DFT results

YLuAl2O6 (space group P-3m1, No. 164), +1.6% biaxial strain in the (0001) plane, other dimensions held by DFT-PBE -> mean nearest-neighbor separation 1.956 Å, minimum first-shell distance around Lu 2.248 Å, largest Lu–ligand distance in the first coordination shell 2.248 Å
Bi2WO6 (space group Cmce, No. 64) by HSE06@PBE -> calculated minimum direct energy gap 2.077 eV